Computed values

surface-bound SiCH3 on silicon-terminated C54-TiSi2(111)
functional: r²SCAN+rVV10//rev-vdW-DF2
remark: the same calculation in rev-vdW-DF2 missed its lab check
energy of formation from CH4(g), SiH4(g) and H2(g): 0.12 eV

single Cu adatom on one pseudomorphic layer of Ru grown on Ir(111)
functional: r²SCAN+rVV10
remark: the program warned about an electronic state; the added element's arrangement is assumed
nearest Ru neighbor distance at the minimum-energy binding site: 2.47 Å
adsorption height at the most stable site, measured from the clean surface's topmost atom: 1.85 Å
Bader charge at the most stable site: 0.07 e
adatom local spin magnetic moment, magnitude, by Hirshfeld analysis at the energetically most favourable site: 0.00 μB
E_hcp − E_fcc: -0.041 eV

Ti5Si3 (space group P63/mcm), Si_Ti center, the 4d Ti site
functional: r²SCAN + defect scattering theory
remark: not checked against measurements; only the initial slope, as a whole at.% may add far less
average residual resistivity per at.% over crystal directions, dilute limit: 79.3 μΩ cm per at.%
a-axis residual resistivity per atomic percent in the dilute limit: 87.6 μΩ cm per at.%
residual resistivity increase per at.% of defects along [001], dilute limit: 62.7 μΩ cm per at.%

a free-standing (-111) film of 3 cation layers cut from monoclinic (P21/c) ZrO2, with 4 H2O taken up on each face per 44 Å² cell
functional: LDA on r²SCAN+rVV10 geometries
remark: not checked against measurements
relative energy ΔE taking the bulk m-phase (P21/c) and isolated H2O at 0 K as zero: -368.2 meV per cation

S at the Mo(110)/bcc Ta(110) coincidence interface, one solute atom per 0.63 nm², matched at 9:8 surface cells, rotated by 19.5°, Ta strained by 1.1% and 1.1%
functional: DFT-PBEsol
remark: the same calculation in r2SCAN missed its lab check; an idealized interface, with no sites tried inside the Ta; an atom of the conductor has entered the other material
Rice-Wang embrittlement energy per solute atom, signed negative for embrittlers and positive for cohesion enhancers, solute ending up on the Mo fracture surface: -3.15 eV

diamond cubic Si, C_i-C_i pair, charge -1, spin 1/2, about Cs symmetry, nucleus: Si with 4 Si at 2.32 to 2.36 Å, 3.14 Å from the atom with the most spin, mean of 2 alike
functional: DD-PBE0 on HSE06 geometries
remark: the isotropic part lacks core polarization
Si-29 contact hyperfine constant: -32.5 MHz
A_dip(²⁹Si) (A∥ = A_iso + 2A_dip): -4.25 MHz

a-In-Zn-O (cation ratio In:Zn = 1:1), Zn atom (with a share of the trapped electrons; neighbours O at 1.93, 1.95 and 2.02 Å; nearest metal In at 2.64 Å; 2.88 Å from the defect) at interstitial H (charge -1; as a hydroxyl; nearest metals Zn at 2.4 Å, Zn at 2.6 Å, Zn at 2.7 Å, Zn at 2.7 Å and Zn at 2.9 Å)
functional: HSE06 ΔSCF on r²SCAN geometries
remark: not checked against measurements; a learned potential made the glass; it may ionize in a larger cell; metals trap two of the electrons, and in HSE06 such forms are almost never as stable as charge +1; includes a lasting rearrangement of the glass; without the cell's charged background, about 0.2 eV higher per unit of positive charge
Zn 2p core-level shift (CLS) from the mean Zn binding energy in the pristine film: -0.42 eV

Cl* + SiH4* → HCl* + SiH3* on Si-terminated CoSi2(111)
functional: RPBE//rev-vdW-DF2
remark: an adsorbed state has a lower form, perhaps behind a barrier; only an estimate, as no saddle converged
reaction barrier referenced to the separately adsorbed reactants: 0.48 eV

alpha-quartz SiO2, Mg_Si-C_Si pair, charge -2, atom: C with 4 O at 1.28 to 1.46 Å, part of the defect
functional: DFT-r2SCAN
QTAIM atomic charge of C in the ground state: 2.25 e

monoclinic HfO2, Li_Hf center
functional: DD-RSH-CAM
remark: a charge may not be stable
(1+/0) defect level above the top of the valence band: 2.19 eV
(1+/0) defect level below the bottom of the conduction band: 4.60 eV
(0/1-) defect level above the top of the valence band: 2.34 eV
(0/1-) defect level below the bottom of the conduction band: 4.44 eV

clean platinum (111) surface, reaction MoCp2H2 → MoH2(C5H5)* + C5H5* (MoCp2H2 = bis(cyclopentadienyl)dihydridomolybdenum), 1.07 nm² cell, gas at 10 Pa
functional: transition-state theory on r²SCAN+rVV10
remark: this method missed its lab check on sticking probabilities; a higher saddle may lie on the way; its electronic state is in doubt; the adsorbed molecule has a nearly broken bond; the path was followed in a higher electronic state
Arrhenius Ea of the reaction from the adsorbed state at 250 °C: 0.41 eV
log10 of the prefactor of the reaction from the adsorbed state in s⁻¹ at 250 °C: 13.7
log k (base 10, k in s⁻¹) for the surface reaction from the adsorbed state at 250 °C: 9.7

gas-phase dissociative ionization e⁻ + Ir(EtCp)(cod) → Ir(EtCp)⁺ + cod + 2 e⁻, cod: 1,5-cyclooctadiene
functional: r²SCAN-D4//ωB97X-D3(BJ)
remark: not checked against measurements
thermochemical threshold at 0 K: 11.64 eV

the reaction N2* → 2 N* on Mo(110) precovered with 16.9 Si per nm², 1.12 nm² cell
functional: harmonic transition-state theory on r²SCAN+rVV10//rev-vdW-DF2
remark: the same calculation in rev-vdW-DF2 missed its lab check on clean surfaces' barriers; the barrier may be too high, as the path starts above the reactants' lowest state; a lower path, on which other bonds change too, may exist
log10 of the forward rate constant in s⁻¹ at 200 °C: -5.7
log10 of the forward rate constant in s⁻¹ at 300 °C: -3.2
log10 of the forward rate constant in s⁻¹ at 400 °C: -1.4
log10 of the reverse rate constant in s⁻¹ at 300 °C, per site at unit coverages: -14.5
log10 of the reaction probability per gas-surface collision at 300 °C: -15.3

amorphous In-Ga-Zn oxide (In:Ga:Zn = 3:1:2), O atom (neighbours Zn at 1.87 Å (which has 3 O), Ga at 1.87 Å (5 O), In at 2.08 Å (5 O); 2.66 Å from the defect) at an O vacancy holding one H (charge +1; as H on metal; the missing O was bonded to 3 In and 1 Zn; nearest metals Zn at 2.0 Å, In at 2.2 Å, In at 2.5 Å, In at 2.5 Å and In at 3.6 Å)
functional: DFT-r2SCAN
remark: such values missed their lab check; a learned potential made the glass
¹⁷O C_Q: 5.61 MHz
asymmetry parameter η of the electric field gradient tensor: 0.61

amorphous In-Ga-Zn oxide (In:Ga:Zn = 3:2:1), Ga atom (bonded to 4 O; 3.42 Å from the defect) at interstitial H (charge -1; as H on metal; nearest metals Zn at 1.8 Å, In at 1.9 Å, Ga at 2.9 Å, Zn at 3.1 Å and In at 3.1 Å)
functional: HSE06 on r²SCAN geometries
remark: such values missed their lab check; a learned potential made the glass; usually not the lowest form at this charge
C_Q (e²qQ/h) of ⁷¹Ga: -21.9 MHz

reaction ring-C6* → chain-C6* on Al/Co-terminated CoAl(110), chain-C6: a chain of bare carbon atoms, ring-C6: a ring of bare carbon atoms
functional: harmonic transition-state theory on RPBE//rev-vdW-DF2
log10 of the forward rate constant in s⁻¹ at 200 °C: 6.1
log10 of the forward rate constant in s⁻¹ at 300 °C: 7.4
log10 of the forward rate constant in s⁻¹ at 400 °C: 8.3
log10(k_rev/s⁻¹) at 300 °C: -11.8